DFT results

At the vdW-DF-C09 level, TaMo₂S₃Se₃ (Cm) (remark: doubtful: it includes the strain energy of another functional's geometry) shows a formation energy of -0.88 eV/atom. According to PET-MAD-S 1.6 (machine-learned potential), ordered Ta₀.₅Nb₀.₅N (P3m1) has a formation energy of -0.93 eV/atom. According to r²SCAN, V₂CrSi₆ (C222) has a formation energy of -0.37 eV/atom. At the HSE level, AuTlI₄ (C2/m) (remark: doubtful: it includes the strain energy of another functional's geometry) shows a formation energy of -0.38 eV/atom. According to MACE-MPA-0 (machine-learned potential), Hf₄Si₂AsS (P6̄m2) has a formation energy of -0.90 eV/atom. According to rev-vdW-DF2, Nb3Ru6AlAg2 (Immm) (remark: doubtful: it includes the strain energy of another functional's geometry) has a formation energy of -0.08 eV/atom. At the HSE level, SrLaFeSnO₆ (Pc) (remark: not the ground state) shows a formation energy of -2.48 eV/atom. At the r²SCAN level, TaTi₂ (Fd3̄m) shows a formation energy of 0.19 eV/atom. At the SCAN level, HfTi₂VO₈ (C222) (remark: doubtful: it includes the strain energy of another functional's geometry) shows a formation energy of -3.31 eV/atom. According to r2SCAN+rVV10, Ti₆Co₄Si₃Ge₃ (Amm2) (remark: doubtful: it includes the strain energy of another functional's geometry) has a formation energy of -0.65 eV/atom. According to SevenNet-0 (machine-learned potential), Hf₈Pt (I4/mmm) has a formation energy of -0.22 eV/atom. According to r2SCAN+D3(BJ), C₂H₄FNS (P1̄) has a formation energy of -0.41 eV/atom. According to MACE-MPA-0 (machine-learned potential), Rb₂PdO₂ (Immm) has a formation energy of -1.05 eV/atom. According to r2SCAN+D3(BJ), ScAsSeTe₂ (R3̄m) has a formation energy of -0.80 eV/atom. At the HSE level, PbReF₆ (R3̄m) shows a formation energy of -2.32 eV/atom. At the rVV10 level, C₂H₆Cl₅SeTa (Cmc2₁) shows a formation energy of -0.74 eV/atom.